Simulation summary

crystal; space group; system; functional; electron work function [eV]
Ca3Sc2Sn3; P63/mcm; (0001) surface; r2SCAN; 3.1